Simulation summary

* a-InGaZnO₄ at a low density of 5.24 g/cm³, In atom (bonded to 5 O; 2.44 Å from the defect) at an O vacancy holding two H (charge +2; as one H on metal and a hydroxyl; the missing O was bonded to 2 In and 1 Ga; nearest metals Ga at 1.8 Å, In at 2.3 Å, In at 2.4 Å, Ga at 3.2 Å and In at 3.4 Å): LAK on r2SCAN geometries (remark: such values missed their lab check, which had only other elements; a learned potential made the glass) C_Q(¹¹⁵In) 244 MHz